First-principles data

According to HSE06, a pair made of strontium substituting for zirconium and fluorine substituting for oxygen in monoclinic ZrO2 (charge 0, spin 1/2, on the O site with 3 Zr at a mean 2.09 Å, about C1 symmetry, nucleus: Zr with 7 O at 2.05 to 2.25 Å, 3.12 Å from the atom with the most spin) (remark: this charge is never the stable one; the isotropic part lacks core polarization) has a b(⁹¹Zr) (axial hf coupling, A∥ = a + 2b) of 0.17 MHz.
According to DD-PBE0 on HSE06 geometries, a pair made of lanthanum substituting for hafnium and fluorine substituting for oxygen in HfZrO4 (#7) (polar orthorhombic phase, Hf and Zr in alternate (001) planes, charge -1, spin 1/2, on the O site with 1 Hf and 2 Zr at a mean 2.11 Å, about C1 symmetry, nucleus: Zr with 6 O at 2.10 to 2.40 Å and 1 F at 2.16 Å, with the most spin) (remark: hardly checked against measurements for such a metal; the orbital term is left out, and may be large; the isotropic part lacks core polarization) has a b(⁹¹Zr) (axial hf coupling, A∥ = a + 2b) of -13.3 MHz.